Computed values

[r²SCAN] ReMo₅TbSe₂S₆ (P1, #1): ΔHf = -1.02 eV/atom
[DD-r²SCANH with spin-orbit coupling] Zn₂MgO₃ (Imm2, #44): DD-r²SCANH Eg(min. direct) − Eg(fundamental) = 0.00 eV
[r²SCAN] chalcopyrite ZnSnP2 (I-42d): largest principal value of the r2SCAN BTE lattice thermal conductivity tensor at 300 K = 38.68 W m-1 K-1
[r²SCAN] In₅Te₄Br (I4/mmm, #139): atomic volume = 31.4 Å³/atom
[r²SCAN] LiFePtO4 (Imma), (101) surface: surface energy σ = 1.20 J/m²
[r²SCAN] (121)-oriented PtNi₄ surface (I4/m, #87): workfunction = 4.93 eV
[r²SCAN] AlMnB (Cmcm, #63): density ρ = 4.89 g/cm^3, E_hull (compound itself excluded from the hull) = 32 meV per atom, atomisation energy per atom = 4.64 eV/atom, DOS(EF) = 0.26 per eV per atom
[r²SCAN] MgTiNbN3 (P63mc): theoretical electronic band gap = 0.00 eV